NiAl3 (Pnma, orthorhombic), cementite-type structure, axes c < a < b, in shear on (110) along [001], other stresses relaxed by r2SCAN => energy increase ΔE relative to the unsheared crystal at 1.4% shear strain 0.7 meV/atom, energy increase ΔE relative to the unsheared crystal at 3.5% shear strain 4.6 meV/atom, energy increase ΔE relative to the unsheared crystal at 7% shear strain 17.9 meV/atom, energy increase ΔE relative to the unsheared crystal at 8.8% shear strain 27.2 meV/atom, energy increase ΔE relative to the unsheared crystal at 10.5% shear strain 38.0 meV/atom, energy increase ΔE relative to the unsheared crystal at 12.2% shear strain 50.1 meV/atom
periclase (MgO), sodium–fluorine defect pair (Na(Mg)–F(O)), charge 0, atom: Na with 5 O at 2.19 to 2.21 Å and 1 F at 2.22 Å, part of the defect by HSE06 ΔSCF on r²SCAN geometries (remark: such values missed their lab check, which had only other elements) => Na 1s core-level shift with respect to Na_Mg in the -1 charge state 0.86 eV